Q: What does VASP (r2SCAN) give for P-doped SiC (2.2×10¹³ cm⁻³) under +0.6% strain?
A: The BE is 44.1 meV, the r_rms is 2.96 nm and the dopant freeze-out temperature is 53.1 K.

Task: estimate the VASP (PBEsol) result for +0.52%-strained GaP with Cd doping of 1.2×10¹⁵ cm⁻³.
Answer: BE 58.6 meV and r_rms 2.01 nm

Q: What does VASP (PBEsol) give for phosphorus-doped silicon with an impurity concentration of 8.5×10¹⁴/cm³?
A: The BE is 36.6 meV, the r_rms is 3.11 nm and the dopant freeze-out temperature is 59.3 K.

Task: estimate the effective-mass theory with HSE06 parameters and dopant level result for Si doped with 9×10¹⁴ cm⁻³ Al under +0.36% strain.
Answer: BE 43.2 meV and r_rms 2.51 nm

Task: estimate the effective-mass theory with HSE06 parameters and dopant level result for Be-doped GaP (2×10¹³ cm⁻³) under +0.55% strain.
Answer: BE 45.1 meV and r_rms 2.48 nm

Task: estimate the VASP (r2SCAN) result for Mg-doped GaP (1×10¹³ cm⁻³) under +0.45% strain.
Answer: BE 46.0 meV, r_rms 2.45 nm and dopant freeze-out temperature 52.1 K

Q: What does effective-mass theory with HSE06 parameters and dopant level give for InP with 1×10¹³ cm⁻³ Cd at +0.5% strain?
A: The BE is 40.6 meV and the r_rms is 2.51 nm.

Q: What does VASP (PBEsol) give for Ga-doped Si (N_Ga = 1×10¹⁵ cm⁻³)?
A: The BE is 47.8 meV, the r_rms is 2.51 nm and the dopant freeze-out temperature is 81.5 K.

Q: What does VASP (r2SCAN) give for +0.5%-strained InP with Zn doping of 1×10¹⁵ cm⁻³?
A: The BE is 39.2 meV, the r_rms is 2.59 nm and the dopant freeze-out temperature is 73.5 K.

Task: estimate the VASP (r2SCAN) result for InP with 1.2×10¹⁵ cm⁻³ Si at +0.52% strain.
Answer: BE 73.8 meV, r_rms 1.60 nm and dopant freeze-out temperature 122 K

Task: estimate the VASP (PBEsol) result for InP containing 5×10¹⁶ magnesium atoms/cm³ at a strain of +0.4%.
Answer: BE 30.4 meV, r_rms 3.32 nm and dopant freeze-out temperature 113 K

Q: What does VASP (r2SCAN) give for GaP:Zn ([Zn] = 1×10¹⁷ cm⁻³, ε = +0.32%)?
A: The BE is 56.3 meV, the r_rms is 2.10 nm and the dopant freeze-out temperature is 185 K.

Task: estimate the VASP (PBEsol) result for Si doped with 6×10¹⁴ cm⁻³ As under +0.1% strain.
Answer: BE 35.6 meV, r_rms 3.07 nm and dopant freeze-out temperature 59.2 K